## Ti2Ag intermetallic, film with its surfaces parallel to the (001) planes, ~12 Å thick, outermost Ti replaced by Zr
LDA results
average nearest-neighbor distance ⟨d_NN⟩: 2.808 Å
out-of-plane distance between the outermost atoms: 10.20 Å
shortest interatomic distance between a substituted site and the remainder of the film: 2.967 Å

## ScTlSe2 (R-3m), (11-20) surface, 5.9 Å film
PBEsol results
average nearest-neighbor distance ⟨d_NN⟩: 2.735 Å
z_max − z_min of the slab's atomic positions: 4.324 Å
shortest interatomic contact: 2.540 Å

## ZrTiO4 (I41/a), (001) surface, 10.4 Å film
PBEsol results
average nearest-neighbor distance ⟨d_NN⟩: 1.884 Å
z_max − z_min of the slab's atomic positions: 9.647 Å
shortest interatomic contact: 1.841 Å

## HfO2 (Pca21), (100) surface, 7.8 Å film
PBEsol results
average nearest-neighbor distance ⟨d_NN⟩: 2.000 Å
z_max − z_min of the slab's atomic positions: 7.311 Å